compound	space group	system	method	remark	result	experimental value
orthorhombic NiSi	Pnma	freestanding 0.67-nm-thick (010)-oriented thin film, 4 atomic layers thick, top surface covered by an ordered hydrogen overlayer at 3.5 atoms nm⁻², T = 300 K, current ∥ [001]	RPBE on rescaled r2SCAN geometries	not checked against measurements	ballistic conductance per width 2.81 G₀/nm; ballistic conductance per cross-sectional area 0.322 ×10¹⁵ S/m²; ratio to the bulk's ballistic conductance per area 0.657; ratio to the bulk's conductivity (at the same constant relaxation time) 0.324; ratio to the clean film's ballistic conductance (along the same crystal direction) 0.705	-
single C atom adsorbed on a suspended 2H-WSe₂ monolayer	-	-	HSE06	the same atoms are lower as another defect; such values missed their lab check	transition level above valence band (+2/+1) -0.10 eV; transition level below conduction band (+2/+1) 2.18 eV; transition level relative to the vacuum level (+2/+1) -5.58 eV; transition level above valence band (+1/0) 0.79 eV; transition level below conduction band (+1/0) 1.28 eV; transition level relative to the vacuum level (+1/0) -4.68 eV	-
amorphous In-Ga-Zn-O (In:Ga:Zn = 3:1:1)	-	O atom (neighbours In at 2.13 Å (which has 6 O), Ga at 2.13 Å (5 O), In at 2.16 Å (6 O), In at 2.17 Å (6 O)), undefected host, quenched structure no. 1, broadening width 1 eV, energies corrected to reproduce the experimental peak in ZnO	r2SCAN with a full core hole	such values missed their lab check; a learned potential made the glass	onset of the O K-edge absorption (where the cross-section reaches 0.25 Mb) 531.77 eV; centroid of the O K-edge absorption (over 528 to 548 eV) 538.34 eV; peak energy of the O K-edge absorption (1st of 3 peaks) 533.7 eV; peak energy of the O K-edge absorption (2nd of 3 peaks) 538.8 eV; peak energy of the O K-edge absorption (3rd of 3 peaks) 540.5 eV	-
pristine W(110)	-	SiH2I2 adsorbed, supercell area 1.13 nm², p_gas = 10 Pa	transition-state theory on r2SCAN+rVV10	a lower, reacted state exists	log10 of the equilibrium fractional coverage by the intact molecule, ignoring reactions (250 °C) 0.0	-
wurtzite GaN doped with 33.3% Y on the cation sites	-	(0001) epitaxial film, +2% biaxial strain, alloy modeled by one Ga₃₂Y₁₆N₄₈ SQS, polarization reversal of 48 formula units along the lowest path found without constraints	r2SCAN	not checked against measurements	switching barrier 46.8 meV per formula unit	-
an O vacancy near the interface of monoclinic HfO2(001) on amorphous SiO2	-	1.5 Å into the monoclinic HfO2 from interface 1, at a site bonded to 3 Hf	HSE06	one site in one model; shallow levels aren't counted	stable charge with the Fermi level at the VBM of monoclinic HfO2 2 e; stable charge with the Fermi level at the CBM of monoclinic HfO2 -1 e	-
beta-Ga2O3	C2/m	Be on Ga's site, tetrahedral Ga site, charge -1, no free-carrier scattering, 1e20 defects/cm³, averaged over directions	r2SCAN + T-matrix and Boltzmann transport	this method missed its lab check on dopants that give free carriers; the defect's scattering is probably a little low; the change in the bonds probably reaches beyond the atoms calculated	lattice thermal conductivity at 200 K 27.8 W/(m K); lattice thermal conductivity at 400 K 12.6 W/(m K); lattice thermal conductivity at 600 K 8.26 W/(m K)	-
reaction Al(N(CH3)2)2(CH3O)* → Al(N(CH3)2)2* + CH3O* on Al-terminated Al3Ta(110)	-	-	r2SCAN+rVV10//rev-vdW-DF2	this method puts whole depositions too far uphill	reaction energy (each species adsorbed separately) 0.65 eV	-
the aqueous half-reaction [Fe(NH2OH)(H2O)5]³⁺ + e⁻ ⇌ [Fe(NH2OH)(H2O)5]²⁺	-	ligand, in any protonation state: hydroxylamine	ωB97M-V/SMD//B3LYP-D4 with 12 explicit outer waters	the method's mean absolute error on like measurements is 0.19 V	standard reduction potential vs SHE 1.02 V	-
surface reaction MoO₂Cl₂(ads) + Al(ads) → MoO₂Cl(ads) + AlCl(ads) on Mo(111)	-	-	harmonic transition-state theory on r2SCAN+rVV10//rev-vdW-DF2	the same calculation in rev-vdW-DF2 missed its lab check on barriers	log10 of the forward rate constant in s⁻¹ (200 °C, per site at unit coverages) 5.7; log10 of the forward rate constant in s⁻¹ (300 °C, per site at unit coverages) 6.9; log10 of the forward rate constant in s⁻¹ (400 °C, per site at unit coverages) 7.8; log10 of the backward rate constant in s⁻¹ (300 °C, per site at unit coverages) 4.2	-
diamond cubic Si	-	nitrogen at an interstitial site (Nᵢ)	r2SCAN with HSE06 band edges	a lower state may be missing	transition level above valence band (+1/0) 0.50 eV; transition level below conduction band (+1/0) 0.64 eV; transition level above valence band (0/-1) 0.89 eV; transition level below conduction band (0/-1) 0.25 eV	Si (Fd-3m): defect level below the conduction band 0.142 eV (for N, donor, implanted at 625 C, possibly interstitial N), defect level below the conduction band 0.142 eV (for N, donor, ion implanted at 625 C, possibly interstitial N)
gaseous SiMe3Br⁺	-	doublet, cation of: bromotrimethylsilane	ωB97X-D3(BJ)	-	highest Hirshfeld spin population on one methyl ligand 0.59; Hirshfeld spin population on the Br atom 0.21	-
a Si vacancy with added H near the interface of SiO2 on Si(001) (model 3)	-	3.4 Å into the Si from interface 1	r2SCAN	one site in one model; one charge is only metastable; includes a wider rearrangement of the stack; the same calculation in HSE06 missed its lab check	transition level above valence band of Si (-1/-2) 1.21 eV	-
F-decorated Ge dangling-bond defect (two Ge-Ge back bonds, one Ge-O back bond) close to the Ge(001)-Al₂O₃ interface	-	d = 0.2 Å into Ge, interface 2: lower Ge(001)/Al₂O₃	HISS	one site in one model; the site was built around H, so may be tight; a lower structure may be missing; not checked against measurements	passivation reaction energy (negative if exothermic) exchanging atoms with F2 molecules (Fermi level at mid-gap of Ge) -3.62 eV; passivation reaction energy (negative if exothermic) from HF, releasing 1/2 H2 (Fermi level at mid-gap of Ge) -0.58 eV	-
rocksalt MgO	-	oxygen–magnesium divacancy (v(O)–v(Mg)), -1 charge state, total spin 1/2, approximate point group C_4v	PBEsol on HSE06 geometries	-	net spin on all the Mg atoms 0.74 electrons; net spin on all the O atoms 0.25 electrons	-
gas-phase reaction BH3 → BH2 + H	-	-	PBE0-D3(BJ)	not checked against measurements	bond dissociation enthalpy at 298 K 423.9 kJ/mol; reaction entropy at 298 K and 1 bar 120 J/(mol K)	-